1. amorphous InGaZnO4 of low density (4.75 g/cm³), O atom (bonded to 1 In, 1 Ga and 2 Zn; to 1 In, 1 Ga and 1 Zn without the defect; 2.97 Å from the defect) at interstitial H (charge +1; as a hydroxyl; nearest metals Ga at 2.4 Å, In at 2.6 Å, Zn at 2.8 Å, Ga at 3.2 Å and Zn at 3.3 Å): LAK on r²SCAN geometries (remark: such values missed their lab check; a learned potential made the glass) nuclear quadrupole coupling constant C_Q of ¹⁷O 2.38 MHz